Computed values

## rhombohedral As2Ga5N2P in R3m, #160
DFT (r2SCAN) results
ΔHf: -0.2 eV per atom

## tetragonal ordered CdSnSe1.5Te0.5 in P4mm, #99
DFT (r2SCAN) results
ΔHf: -0.5 eV per atom

## orthorhombic barium tin oxide (Ba3SnO4) in Amm2, #38
SevenNet-0 (machine-learned potential) results
ΔHf: -2.3 eV per atom

## hexagonal intermetallic RuSn8 in P-62m, #189
hybrid DFT (HSE06) results
ΔHf: 0.0 eV per atom